| crystal | symmetry | case | method | remark | result |
|---|---|---|---|---|---|
| orthorhombic Sc2TiSe4 | #65 | - | PET-OMat-S (machine-learned potential) | - | bulk modulus B_0 62 GPa |
| rhombohedral As2SSe2 | #166 | ε_biax = -2.25% in the (0001) plane | PBE0-1/3 | - | calculated lowest direct bandgap 1.830 eV |
| tetragonal W8Hg | #139 | constrained to the Ta8Hg lattice | HSE12s | - | near-Fermi-level density of states (DOS, window half-width ≈ 0.2 eV) 0.692 states/eV per atom |
| triclinic InGaAs2O8 | #2 | - | DFT-HSE06 | - | calculated lowest direct bandgap 2.853 eV; harmonic average of the effective mass of holes over crystal directions 1.445 m_0 |
| LiIrS2 | R-3m | - | DFT-HSE06 | - | D_calc 6.826 g/cm^3; average nearest-neighbor distance 2.459 Å; cell length a 3.589 Å; lattice parameter c 17.23 Å; average of the 6 shortest interatomic distances from the Ir site 2.388 Å |
| hexagonal Rb2Ag2SeTe | #187 | - | DFT (LDA) | - | V/N 29.4 Å³ per atom |
| rhombohedral TlSnF3 | #148 | - | r2SCAN0 | - | calculated electronic band gap 4.82 eV |
| magnesiocoulsonite (MgV2O4) | - | - | SevenNet-0 (machine-learned potential) | not the ground state; without LO-TO splitting | ω_max(Γ) 586 cm⁻¹ |